First-principles data

amorphous indium-zinc oxide (2:1 In:Zn), O atom (bonded to 3 In and 1 Zn; 2.68 Å from the defect) at an O vacancy (charge 0; the missing O was bonded to 1 In and 3 Zn; nearest metals Zn at 1.9 Å, In at 2.2 Å, Zn at 2.3 Å, Zn at 2.3 Å and In at 3.3 Å) by r2SCAN (remark: such values missed their lab check; a learned potential made the glass; includes a lasting rearrangement of the glass) -> quadrupole coupling C_Q of ¹⁷O 1.38 MHz, field-gradient asymmetry η 0.86
amorphous gallium-zinc oxide (2:1 Ga:Zn), O atom (bonded to 2 Ga and 1 Zn; 3.50 Å from the defect) at an O vacancy holding one H (charge +1; as H on metal; the missing O was bonded to 2 Ga and 2 Zn; nearest metals Ga at 1.7 Å, Ga at 2.2 Å, Zn at 2.5 Å, Zn at 2.5 Å and Zn at 2.9 Å) by r2SCAN (remark: such values missed their lab check; a learned potential made the glass) -> quadrupole coupling C_Q of ¹⁷O 4.19 MHz, field-gradient asymmetry η 0.18
amorphous gallium-zinc oxide (5:1 Ga:Zn), O atom (of a hydroxyl; neighbours Ga at 1.88 Å (which has 5 O), Ga at 2.07 Å (5 O); H at 0.989 Å; 0.99 Å from the defect) at interstitial H (charge -1; as a hydroxyl; nearest metals Ga at 2.3 Å, Ga at 2.6 Å, Ga at 2.7 Å, Zn at 3.0 Å and Ga at 3.2 Å) by HSE06 on r²SCAN geometries (remark: such values missed their lab check; a learned potential made the glass; metals trap two of the electrons; includes a lasting rearrangement of the glass; the sign means little, as η is near 1) -> quadrupole coupling C_Q of ¹⁷O -4.72 MHz, field-gradient asymmetry η 0.99
amorphous form of Ga2O3, O atom (bonded to 3 Ga; 2.70 Å from the defect) (the lower in coupling of 2 such) at interstitial H (charge -1; as H on metal; nearest metals Ga at 1.6 Å, Ga at 2.0 Å, Ga at 2.7 Å, Ga at 2.9 Å and Ga at 2.9 Å) by HSE06 on r²SCAN geometries (remark: such values missed their lab check; a learned potential made the glass; usually not the lowest form at this charge) -> quadrupole coupling C_Q of ¹⁷O 5.34 MHz
amorphous indium gallium zinc oxide with an atomic ratio of In:Ga:Zn = 1:3:2, O atom (bonded to 2 Ga and 1 Zn; 2.04 Å from the defect) at interstitial H (charge +1; as a hydroxyl; nearest metals Ga at 2.3 Å, Ga at 2.4 Å, Zn at 2.5 Å, Zn at 2.9 Å and Ga at 3.1 Å) by LAK on r²SCAN geometries (remark: such values missed their lab check; a learned potential made the glass; includes a lasting rearrangement of the glass) -> quadrupole coupling C_Q of ¹⁷O 4.38 MHz
amorphous indium-gallium oxide (1:2 In:Ga), O atom (bonded to 3 In and 1 Ga; 3.81 Å from the defect) at an O vacancy (charge 0; the missing O was bonded to 3 Ga; nearest metals Ga at 1.5 Å, Ga at 1.5 Å, Ga at 2.4 Å, Ga at 3.0 Å and Ga at 3.0 Å) by r2SCAN (remark: such values missed their lab check; a learned potential made the glass; the sign means little, as η is near 1) -> quadrupole coupling C_Q of ¹⁷O 1.80 MHz, field-gradient asymmetry η 0.96
amorphous indium gallium zinc oxide with an atomic ratio of In:Ga:Zn = 1:3:6, O atom (bonded to 1 In, 1 Ga and 2 Zn; 3.92 Å from the defect) at interstitial H (charge +1; as a hydroxyl; nearest metals Zn at 2.3 Å, Zn at 2.4 Å, Zn at 2.5 Å, Zn at 2.6 Å and In at 2.8 Å) by HSE06 on r²SCAN geometries (remark: such values missed their lab check; a learned potential made the glass; includes a lasting rearrangement of the glass) -> quadrupole coupling C_Q of ¹⁷O -2.54 MHz
amorphous indium-gallium oxide (1:5 In:Ga), O atom (bonded to 3 Ga; 3.72 Å from the defect) at interstitial H (charge -1; as H on metal; nearest metals Ga at 1.6 Å, Ga at 1.9 Å, Ga at 2.6 Å, Ga at 2.9 Å and Ga at 3.0 Å) by r2SCAN (remark: such values missed their lab check; a learned potential made the glass; usually not the lowest form at this charge) -> quadrupole coupling C_Q of ¹⁷O 4.93 MHz, field-gradient asymmetry η 0.67
amorphous indium gallium zinc oxide with an atomic ratio of In:Ga:Zn = 2:3:1, O atom (bonded to 2 Ga and 2 Zn at 1.88 to 2.06 Å), quenched sample no. 5, free of defects by r²SCAN with semicore states (remark: such values missed their lab check; a learned potential made the glass) -> quadrupole coupling C_Q of ¹⁷O 1.36 MHz
amorphous indium-gallium oxide (1:1 In:Ga), O atom (bonded to 3 In and 1 Ga; 3.52 Å from the defect) at an O vacancy holding one H (charge +1; as H on metal; the missing O was bonded to 3 In and 1 Ga; nearest metals Ga at 1.9 Å, In at 2.3 Å, In at 2.6 Å, In at 2.7 Å and Ga at 3.6 Å) by LAK on r²SCAN geometries (remark: such values missed their lab check; a learned potential made the glass) -> quadrupole coupling C_Q of ¹⁷O -1.96 MHz
amorphous Ga-Zn oxide (Ga:Zn = 1:5), O atom (bonded to 1 Ga and 3 Zn; 2.83 Å from the defect) at an O vacancy (charge +2; the missing O was bonded to 4 Zn; nearest metals Zn at 2.0 Å, Zn at 2.2 Å, Zn at 2.6 Å, Zn at 2.9 Å and Zn at 3.3 Å) by LAK on r²SCAN geometries (remark: such values missed their lab check; a learned potential made the glass) -> quadrupole coupling C_Q of ¹⁷O -1.99 MHz
amorphous indium gallium zinc oxide with an atomic ratio of In:Ga:Zn = 1:1:2, O atom (bonded to 1 Ga and 2 Zn; 3.20 Å from the defect) at interstitial H (charge -1; as H on metal; nearest metals Zn at 1.6 Å, Zn at 1.9 Å, Ga at 2.5 Å, Zn at 2.6 Å and Ga at 3.0 Å) by HSE06 on r²SCAN geometries (remark: such values missed their lab check; a learned potential made the glass; usually not the lowest form at this charge) -> quadrupole coupling C_Q of ¹⁷O 4.23 MHz
amorphous indium-gallium oxide (3:1 In:Ga), O atom (bonded to 2 In and 2 Ga; 2.83 Å from the defect) at interstitial H (charge -1; as H on metal; nearest metals Ga at 1.7 Å, In at 2.3 Å, Ga at 2.9 Å, Ga at 3.2 Å and In at 3.3 Å) by LAK on r²SCAN geometries (remark: such values missed their lab check; a learned potential made the glass; usually not the lowest form at this charge) -> quadrupole coupling C_Q of ¹⁷O 3.94 MHz
amorphous In-Ga-Zn oxide (In:Ga:Zn = 2:1:3), O atom (bonded to 1 In, 1 Ga and 1 Zn; 3.98 Å from the defect) at interstitial H (charge +1; as a hydroxyl; nearest metals Zn at 2.4 Å, In at 2.7 Å, In at 2.7 Å, Zn at 2.9 Å and Zn at 3.0 Å) by LAK on r²SCAN geometries (remark: such values missed their lab check; a learned potential made the glass) -> quadrupole coupling C_Q of ¹⁷O 4.30 MHz
amorphous In-Zn oxide (In:Zn = 5:1), O atom (bonded to 4 In at 2.18 to 2.28 Å) (the lower in coupling of 2 such), defect-free, quenched sample 6 by r²SCAN with semicore states (remark: such values missed their lab check; a learned potential made the glass) -> quadrupole coupling C_Q of ¹⁷O -2.82 MHz
amorphous In-Ga-Zn oxide (In:Ga:Zn = 4:1:1), O atom (bonded to 3 In and 1 Zn; 3.79 Å from the defect) at interstitial H (charge +1; as a hydroxyl; nearest metals Zn at 2.4 Å, Zn at 2.5 Å, In at 2.6 Å, Ga at 2.6 Å and Ga at 2.8 Å) by HSE06 on r²SCAN geometries (remark: such values missed their lab check; a learned potential made the glass) -> quadrupole coupling C_Q of ¹⁷O 3.19 MHz
amorphous indium gallium zinc oxide with an atomic ratio of In:Ga:Zn = 2:1:1, O atom (bonded to 2 In, 1 Ga and 1 Zn; 2.71 Å from the defect) at interstitial H (charge -1; as a hydroxyl; nearest metals Ga at 2.4 Å, In at 2.5 Å, Ga at 2.7 Å, Zn at 2.7 Å and In at 2.7 Å) by HSE06 on r²SCAN geometries (remark: such values missed their lab check; a learned potential made the glass; metals trap two of the electrons, and in HSE06 such forms are almost never as stable as charge +1; includes a lasting rearrangement of the glass) -> quadrupole coupling C_Q of ¹⁷O 1.86 MHz
amorphous indium gallium zinc oxide with an atomic ratio of In:Ga:Zn = 10:1:1, O atom (neighbours In at 2.14 Å (which has 5 O), In at 2.15 Å (5 O), In at 2.26 Å (6 O), In at 2.40 Å (5 O); 2.37 Å from the defect) at an O vacancy (charge +2; the missing O was bonded to 4 In; nearest metals In at 2.1 Å, In at 2.2 Å, In at 2.5 Å, In at 2.6 Å and Zn at 3.4 Å) by HSE06 on r²SCAN geometries (remark: such values missed their lab check; a learned potential made the glass) -> quadrupole coupling C_Q of ¹⁷O 4.45 MHz, field-gradient asymmetry η 0.19
amorphous indium gallium zinc oxide with an atomic ratio of In:Ga:Zn = 1:2:1, O atom (bonded to 2 Ga and 1 Zn at 1.79 to 2.02 Å), quenched sample no. 8, free of defects by r²SCAN with semicore states (remark: such values missed their lab check; a learned potential made the glass) -> quadrupole coupling C_Q of ¹⁷O -5.16 MHz
amorphous In-Ga-Zn oxide (In:Ga:Zn = 3:2:1), O atom (bonded to 1 In, 1 Ga and 2 Zn; 2.82 Å from the defect) at an O vacancy (charge +2; the missing O was bonded to 1 In, 1 Ga and 2 Zn; nearest metals Ga at 2.3 Å, Zn at 2.3 Å, Zn at 2.5 Å, In at 2.6 Å and Zn at 3.1 Å) by HSE06 on r²SCAN geometries (remark: such values missed their lab check; a learned potential made the glass) -> quadrupole coupling C_Q of ¹⁷O -2.67 MHz
amorphous form of In2O3, O atom (bonded to 4 In at 2.14 to 2.48 Å), quenched sample no. 7, free of defects by r²SCAN with semicore states (remark: such values missed their lab check; a learned potential made the glass) -> quadrupole coupling C_Q of ¹⁷O 5.37 MHz
amorphous indium gallium zinc oxide with an atomic ratio of In:Ga:Zn = 1:4:1, O atom (bonded to 1 In and 2 Ga; 2.96 Å from the defect) (the lower in coupling of 2 such) at an O vacancy (charge +2; the missing O was bonded to 1 In, 2 Ga and 1 Zn; nearest metals In at 2.4 Å, Ga at 2.5 Å, Zn at 2.7 Å, Ga at 2.8 Å and Zn at 3.2 Å) by r2SCAN (remark: such values missed their lab check; a learned potential made the glass; includes a lasting rearrangement of the glass; the sign means little, as η is near 1) -> quadrupole coupling C_Q of ¹⁷O 5.74 MHz, field-gradient asymmetry η 0.94
amorphous gallium-zinc oxide (1:1 Ga:Zn), O atom (bonded to 2 Ga and 1 Zn; 3.00 Å from the defect) at an O vacancy (charge 0; the missing O was bonded to 2 Ga and 1 Zn; nearest metals Ga at 1.6 Å, Zn at 1.7 Å, Ga at 2.8 Å, Zn at 3.0 Å and Ga at 3.2 Å) by r2SCAN (remark: such values missed their lab check; a learned potential made the glass) -> quadrupole coupling C_Q of ¹⁷O 5.09 MHz, field-gradient asymmetry η 0.21
amorphous indium gallium zinc oxide with an atomic ratio of In:Ga:Zn = 1:1:4, O atom (neighbours Zn at 1.94 Å (which has 4 O), Zn at 2.02 Å (4 O), Zn at 2.13 Å (3 O), In at 2.15 Å (5 O); 2.59 Å from the defect) at an O vacancy (charge 0; the missing O was bonded to 1 In and 3 Zn; nearest metals Zn at 1.5 Å, Zn at 1.6 Å, Zn at 1.6 Å, In at 2.4 Å and Zn at 3.6 Å) by r2SCAN (remark: such values missed their lab check; a learned potential made the glass; the sign means little, as η is near 1) -> quadrupole coupling C_Q of ¹⁷O -2.32 MHz, field-gradient asymmetry η 0.76
amorphous indium-zinc oxide (1:3 In:Zn), O atom (bonded to 4 Zn; 3.29 Å from the defect) at an O vacancy holding one H (charge +1; as H on metal; the missing O was bonded to 2 In and 2 Zn; nearest metals Zn at 1.9 Å, Zn at 2.2 Å, In at 2.4 Å, In at 2.4 Å and Zn at 3.1 Å) by LAK on r²SCAN geometries (remark: such values missed their lab check; a learned potential made the glass) -> quadrupole coupling C_Q of ¹⁷O -2.48 MHz
amorphous In-Zn oxide (In:Zn = 1:1), O atom (bonded to 1 In and 2 Zn; to 2 In and 2 Zn without the defect; 3.12 Å from the defect) at an O vacancy (charge +2; the missing O was bonded to 1 In and 2 Zn; nearest metals Zn at 2.1 Å, Zn at 2.1 Å, In at 2.5 Å, In at 3.4 Å and Zn at 3.5 Å) by r2SCAN (remark: such values missed their lab check; a learned potential made the glass) -> quadrupole coupling C_Q of ¹⁷O 4.54 MHz, field-gradient asymmetry η 0.53
amorphous In-Zn oxide (In:Zn = 1:5), O atom (neighbours Zn at 1.90 Å (which has 3 O), Zn at 1.94 Å (4 O), Zn at 1.98 Å (4 O), Zn at 2.03 Å (4 O); 3.02 Å from the defect) at an O vacancy (charge 0; the missing O was bonded to 1 In and 3 Zn; nearest metals In at 2.1 Å, Zn at 2.2 Å, Zn at 2.5 Å, Zn at 2.7 Å and Zn at 3.1 Å) by HSE06 on r²SCAN geometries (remark: such values missed their lab check; a learned potential made the glass; it may ionize in a larger cell) -> quadrupole coupling C_Q of ¹⁷O 3.41 MHz, field-gradient asymmetry η 0.53
amorphous indium-zinc oxide (1:2 In:Zn), O atom (bonded to 2 In and 2 Zn; 2.52 Å from the defect) at an O vacancy (charge +2; the missing O was bonded to 2 In and 2 Zn; nearest metals In at 2.2 Å, Zn at 2.2 Å, In at 2.3 Å, Zn at 2.8 Å and Zn at 3.4 Å) by r2SCAN (remark: such values missed their lab check; a learned potential made the glass) -> quadrupole coupling C_Q of ¹⁷O -2.50 MHz, field-gradient asymmetry η 0.16
amorphous indium gallium zinc oxide with an atomic ratio of In:Ga:Zn = 5:1:6, O atom (bonded to 1 In, 1 Ga and 1 Zn; to 1 In, 1 Ga and 2 Zn without the defect; 2.72 Å from the defect) at an O vacancy holding two H (charge 0; as two H on metals; the missing O was bonded to 4 Zn; nearest metals Zn at 1.9 Å, Zn at 1.9 Å, Zn at 1.9 Å, Zn at 2.2 Å and Ga at 3.5 Å) by HSE06 on r²SCAN geometries (remark: such values missed their lab check; a learned potential made the glass) -> quadrupole coupling C_Q of ¹⁷O 4.87 MHz
amorphous indium-gallium oxide (2:1 In:Ga), O atom (bonded to 2 In and 1 Ga; 3.88 Å from the defect) at an O vacancy (charge 0; the missing O was bonded to 4 In; nearest metals In at 1.8 Å, In at 1.9 Å, In at 2.4 Å, In at 2.5 Å and Ga at 3.5 Å) by r2SCAN (remark: such values missed their lab check; a learned potential made the glass; the sign means little, as η is near 1) -> quadrupole coupling C_Q of ¹⁷O 4.12 MHz, field-gradient asymmetry η 0.90
amorphous In-Ga-Zn oxide (In:Ga:Zn = 4:2:3), O atom (bonded to 3 In and 1 Zn; 2.92 Å from the defect) at an O vacancy (charge +2; the missing O was bonded to 4 In; nearest metals In at 2.3 Å, In at 2.5 Å, In at 2.6 Å, Zn at 3.2 Å and In at 3.4 Å) by HSE06 on r²SCAN geometries (remark: such values missed their lab check; a learned potential made the glass) -> quadrupole coupling C_Q of ¹⁷O 2.01 MHz
amorphous InGaZnO4 of low density (4.75 g/cm³), O atom (bonded to 1 In, 1 Ga and 1 Zn; to 1 In, 1 Ga and 2 Zn without the defect; 2.11 Å from the defect) at an O vacancy (charge +2; the missing O was bonded to 2 Ga and 2 Zn; nearest metals Ga at 1.7 Å, Zn at 2.1 Å, Ga at 2.5 Å, Zn at 2.7 Å and Ga at 3.1 Å) by r2SCAN (remark: such values missed their lab check; a learned potential made the glass; includes a lasting rearrangement of the glass; the sign means little, as η is near 1) -> quadrupole coupling C_Q of ¹⁷O -3.96 MHz, field-gradient asymmetry η 0.95